First-principles data

formula	system	method	remark	ΔE_elec of the reactant complex vs. separated reactants [kJ/mol]	electronic energy of the transition state relative to the separated reactants (Al-As breaks and H transfer) [kJ/mol]	ΔE_el(separated reactants → product complex) [kJ/mol]
Al-As hydrolysis step in acidic wet etching of AlAs (modeled by the Al(OH)2(H2O)-AsH2 cluster) with aqueous H3O⁺	3 extra explicit H2O, [etchant] = 1 M, hydrolysis pathway	ωB97M-V/SMD//B3LYP-D4	this method missed its lab check; includes the metal's uptake of water; the metal may hold too few waters	-80.7	-47.8	-154.5